Computed values

1. Cu<sub>6</sub>YSi<sub>2</sub> (P4/mmm, no. 123): r²SCAN density ρ 7.04 g/cm3, decomposition energy (negative if stable) 40 meV per atom, cohesive energy 4.40 eV atom⁻¹, density of states at the Fermi energy 0.33 per eV per atom
2. PbS<sub>2</sub> (C2/c, no. 15): r2SCAN+rVV10 density ρ 5.97 g/cm3, decomposition energy (negative if stable) 82 meV per atom, cohesive energy 3.45 eV atom⁻¹
3. Cu<sub>2</sub>Pb<sub>2</sub>Tl<sub>2</sub>GeSiO<sub>8</sub> (P2<sub>1</sub>, no. 4): r2SCAN+U density ρ 6.87 g/cm3, decomposition energy (negative if stable) 47 meV per atom
4. AcAs (Fm-3m, no. 225): r2SCAN+rVV10 density ρ 7.59 g/cm3, decomposition energy (negative if stable) -429 meV per atom, cohesive energy 5.23 eV atom⁻¹
5. AgCu<sub>3</sub>P<sub>8</sub> (Pc, no. 7): r²SCAN density ρ 4.50 g/cm3, decomposition energy (negative if stable) 28 meV per atom, cohesive energy 3.60 eV atom⁻¹
6. GeSi7 (P-43m): r²SCAN density ρ 2.73 g/cm3, decomposition energy (negative if stable) 4 meV per atom, cohesive energy 4.57 eV atom⁻¹
7. V8C7 (Fm-3m): r²SCAN density ρ 5.81 g/cm3, decomposition energy (negative if stable) 86 meV per atom, cohesive energy 6.61 eV atom⁻¹, density of states at the Fermi energy 0.52 per eV per atom [experimental value: V8C7 (cubic, P4332): density 5480 kg/m³]
8. Zn2SeS (R3m): r2SCAN+rVV10 density ρ 4.81 g/cm3, decomposition energy (negative if stable) 13 meV per atom, cohesive energy 3.17 eV atom⁻¹
9. Pd2S3 (Pmmn): r2SCAN+rVV10 density ρ 4.84 g/cm3, decomposition energy (negative if stable) 85 meV per atom, cohesive energy 3.93 eV atom⁻¹
10. VCo<sub>2</sub>Sb (Fm-3m, no. 225): r²SCAN density ρ 8.99 g/cm3, decomposition energy (negative if stable) 142 meV per atom, cohesive energy 4.18 eV atom⁻¹, density of states at the Fermi energy 0.64 per eV per atom
11. Fr<sub>2</sub>Si<sub>4</sub>O<sub>9</sub> (P-1, no. 2): r²SCAN density ρ 4.14 g/cm3, decomposition energy (negative if stable) -14 meV per atom
12. Pd<sub>3</sub>NiO<sub>6</sub> (Pbam, no. 55): r2SCAN+U density ρ 7.23 g/cm3, decomposition energy (negative if stable) -24 meV per atom
13. InNb<sub>2</sub>Ta (P4<sub>2</sub>/mmc, no. 131): r²SCAN density ρ 10.71 g/cm3, decomposition energy (negative if stable) 58 meV per atom, cohesive energy 5.82 eV atom⁻¹, density of states at the Fermi energy 1.36 per eV per atom
14. BaPd2O3 (Cmmm): r²SCAN density ρ 6.83 g/cm3, decomposition energy (negative if stable) 140 meV per atom, cohesive energy 4.39 eV atom⁻¹
15. Mn2SnO6 (P-31m): r2SCAN+U density ρ 5.95 g/cm3, decomposition energy (negative if stable) 3 meV per atom
16. MoTaTi (C2/m, no. 12): r²SCAN density ρ 10.76 g/cm3, decomposition energy (negative if stable) 7 meV per atom, cohesive energy 6.22 eV atom⁻¹, density of states at the Fermi energy 0.91 per eV per atom
17. CuSc3O5 (Pbam): r2SCAN+U density ρ 4.29 g/cm3, decomposition energy (negative if stable) 103 meV per atom
18. ThHO (F-43m): r²SCAN density ρ 9.58 g/cm3, decomposition energy (negative if stable) 163 meV per atom, cohesive energy 5.91 eV atom⁻¹, density of states at the Fermi energy 0.59 per eV per atom
19. GaAl(H<sub>2</sub>S)BrCl<sub>5</sub>·H<sub>2</sub>O (P-1, no. 2): r2SCAN+rVV10 density ρ 2.32 g/cm3, decomposition energy (negative if stable) -5 meV per atom, cohesive energy 3.34 eV atom⁻¹
20. NbTiS (P4/nmm, no. 129): rev-vdW-DF2 density ρ 5.84 g/cm3, decomposition energy (negative if stable) 103 meV per atom, density of states at the Fermi energy 0.60 per eV per atom
21. Ca<sub>6</sub>SrLi<sub>6</sub> (Immm, no. 71): r²SCAN density ρ 1.37 g/cm3, decomposition energy (negative if stable) 39 meV per atom, cohesive energy 1.80 eV atom⁻¹, density of states at the Fermi energy 0.80 per eV per atom
22. Ag2BeSiO4 (No. 7): r²SCAN density ρ 5.87 g/cm3, decomposition energy (negative if stable) 15 meV per atom, cohesive energy 5.11 eV atom⁻¹
23. In<sub>2</sub>SiTe (I-42d, no. 122): r2SCAN+rVV10 density ρ 5.08 g/cm3, decomposition energy (negative if stable) 81 meV per atom, cohesive energy 3.29 eV atom⁻¹
24. Pd<sub>6</sub>FeGd (Fm-3m, no. 225): r²SCAN density ρ 11.12 g/cm3, decomposition energy (negative if stable) 54 meV per atom, cohesive energy 4.61 eV atom⁻¹, density of states at the Fermi energy 0.34 per eV per atom